WZ InP, interstitial Mn (Mn_i) | r2SCAN+rVV10 (remark: may include the filling of a band) | single-atom manganese binding energy in the host -2.51 eV
YZr2N3 (space group I4/mmm), interstitial Mn | r2SCAN meta-GGA (remark: with the framework broken) | single-atom manganese binding energy in the host -5.81 eV